Task: estimate the DFT-r2SCAN result for IrZr₃S in Cmcm.
Answer: permittivity at 633 nm (ε1) -1.9 and permittivity at 633 nm (ε2) 22

Q: What does DFT-r2SCAN give for Y5ZrRu6 in Immm?
A: The permittivity at 633 nm (ε1) is -0.20 and the permittivity at 633 nm (ε2) is 15.

Q: What does DFT-r2SCAN give for Al₂GaSr₂ in C2/m?
A: The permittivity at 633 nm (ε1) is -1.5 and the permittivity at 633 nm (ε2) is 14.

Q: What does DFT-r2SCAN give for Hf3Ni2Cu3 in P-62m?
A: The permittivity at 633 nm (ε1) is -0.82 and the permittivity at 633 nm (ε2) is 15.

Q: What does r2SCAN+rVV10 give for Nb2MoSe6 in C2/m?
A: The permittivity at 633 nm (ε1) is 11 and the permittivity at 633 nm (ε2) is 12.

Q: What does DFT-r2SCAN give for MnCr₄Nb₅ in P4/mmm?
A: The permittivity at 633 nm (ε1) is 12 and the permittivity at 633 nm (ε2) is 31.

Q: What does DFT-r2SCAN give for In₈Ca₃ in C2/m?
A: The permittivity at 633 nm (ε1) is -10 and the permittivity at 633 nm (ε2) is 23.

Task: estimate the DFT-r2SCAN result for LaSc2Ag2Sn2 in R-3m.
Answer: permittivity at 633 nm (ε1) 8.6 and permittivity at 633 nm (ε2) 21